DFT results

According to rev-vdW-DF2//r²SCAN+rVV10, the reaction Hf(OCH3)2* + 2 F* → Hf vacancy + HfF2(OCH3)2(g) at a top Hf atom (originally bonded to 6 F) on amorphous HfF4 model (cell area 1.39 nm²) (remark: not checked against measurements; one site of one small amorphous model) has a desorption energy of the etching product of 2.92 eV.
According to ωB97M-V//r²SCAN+rVV10, the reaction Zr(dmae)2* + 2 F* → Zr vacancy + ZrF2(dmae)2(g) (dmae = 2-dimethylaminoethoxide) at a top Zr atom (originally bonded to 6 F) on β-ZrF4(100) (1.54 nm² cell) (remark: not checked against measurements; a state may be metastable) has a desorption energy of the etching product of 4.21 eV.
According to r²SCAN+rVV10, the reaction Al(CH3)3* → Al vacancy + Al(CH3)3(g) at a top Al atom (originally bonded to 5 F) on amorphous AlF3 model (cell area 1.39 nm²) (remark: not checked against measurements; a state may be metastable; one site of one small amorphous model) has a desorption energy of the etching product of 2.34 eV.
According to r²SCAN+rVV10, the reaction Al(Me2amd)* + 2 F* → Al vacancy + AlF2(Me2amd)(g) (Me2amd = N,N'-dimethylacetamidinate) at a top Al atom (originally bonded to 2 O and 2 F) on amorphous Al2O3 with 7.2 F per nm² (1.11 nm² cell) (remark: not checked against measurements; one patch of a glass that a learned potential made; the surface is metastable, as it has a lower form) has a desorption energy of the etching product of 3.16 eV.
At the rev-vdW-DF2//r²SCAN+rVV10 level, the reaction HfI* + 3 F* → Hf vacancy + HfF3I(g) at a top Hf atom (originally bonded to 5 F and 1 O) on amorphous HfO2 with 6.7 F per nm² (1.19 nm² cell) (remark: not checked against measurements; one patch of a glass that a learned potential made; the surface is metastable, as it has a lower form) shows a desorption energy of the etching product of 3.44 eV.
At the rev-vdW-DF2//r²SCAN+rVV10 level, the reaction HfCl4* → Hf vacancy + HfCl4(g) at a top Hf atom (originally bonded to already come out onto the surface, 6.3 Å from its site, and has 6 F) on F-covered monoclinic HfO2(-111), 18.3 F atoms/nm² (restructured surface, 1.31 nm² supercell) (remark: not checked against measurements; a state may be metastable; includes a rearrangement of the surface; the surface has many rebuilt forms, and lower ones may exist; the surface is metastable, as it has a lower form) shows a desorption energy of the etching product of 1.73 eV.
According to RPBE//r²SCAN+rVV10, the reaction Zn(C2H5)2* → Zn vacancy + Zn(C2H5)2(g) at a top Zn atom (originally bonded to 4 F and 1 O) on fluorinated wurtzite ZnO(10-10) with 11.9 F/nm² (cell area 1.34 nm²) (remark: not checked against measurements; a state may be metastable; the surface is metastable, as it has a lower form) has a desorption energy of the etching product of -0.01 eV.
According to rev-vdW-DF2//r²SCAN+rVV10, the reaction La(HCOO)3* → La vacancy + La(HCOO)3(g) at a top La atom (originally bonded to 9 F) on LaF3(0001) (1.33 nm² cell) (remark: not checked against measurements) has a desorption energy of the etching product of 5.33 eV.
At the RPBE//r²SCAN+rVV10 level, the reaction Mg(CH3CN)* + 2 Cl* → Mg vacancy + MgCl2(CH3CN)(g) at a top Mg atom (originally bonded to 5 Cl) on MgCl2(10-14) slab (cell area 1.56 nm²) (remark: not checked against measurements) shows a desorption energy of the etching product of 1.57 eV.
According to HSE06-D3(BJ)//r²SCAN+rVV10, the reaction Ga(CH3COO)* + 2 F* → Ga vacancy + GaF2(CH3COO)(g) at a top Ga atom (originally bonded to 3 F and 2 O) on fluorinated β-Ga2O3(010), with 11.6 F per nm² (1.37 nm² cell) (remark: not checked against measurements; the surface is metastable, as it has a lower form) has a desorption energy of the etching product of 4.96 eV.